compound & system & method & remark & result \\
\hline
•C≡Si_3 centre near the polar-face 4H-SiC/SiO2 interface & 0.8 Å into the 4H-SiC from interface 2, the C face, (000-1), of 4H-SiC against SiO2, total charge 0, reaction: C• + H2 → C-H + H & r²SCAN+rVV10 + transition-state theory with a kT/h prefactor & one path at one site in one model; the H2 is bound to the site; the released atom ends up bonded, not free; the same calculation in HSE06 missed its lab check & log10 of the zero-point-corrected reverse rate per second (at 125 °C) 4.1; log10 of the zero-point-corrected reverse rate per second (at 400 °C) 7.9 \\
one Mo atom on free-standing pristine monolayer 1H-WSe2, at 2% biaxial tension & - & RPBE on r²SCAN+rVV10 geometries & not checked against measurements; the top is a crossing of two electronic states; assumes that the spin changes freely & barrier to pass through the sheet from its deepest site 1.76 eV \\
amorphous In-Ga-Zn-O (In:Ga:Zn = 1:3:6) & O atom (bonded to 1 Ga and 2 Zn; 3.95 Å from the defect) at an O vacancy (charge +2; the missing O was bonded to 4 Zn; nearest metals Zn at 2.2 Å, Zn at 2.3 Å, Zn at 2.5 Å, Zn at 2.6 Å and Zn at 2.7 Å) & HSE06 on r²SCAN geometries & such values missed their lab check; a learned potential made the glass & quadrupole coupling C_Q of ¹⁷O 5.26 MHz \\
aqueous [Pb(HO2)(OH)(H2O)2] & seesaw, singlet, ligand bound by 1 O, protonated at O; ligand, in any protonation state: peroxide & B3LYP-D4/C-PCM with 12 explicit outer waters & - & mean bond length from Pb to the ligand's O 2.368 Å; mean bond length from Pb to hydroxide 2.304 Å; mean bond length from Pb to water 2.635 Å; number of hydrogen bonds donated to the outer waters 5; number of hydrogen bonds accepted from the outer waters 7 \\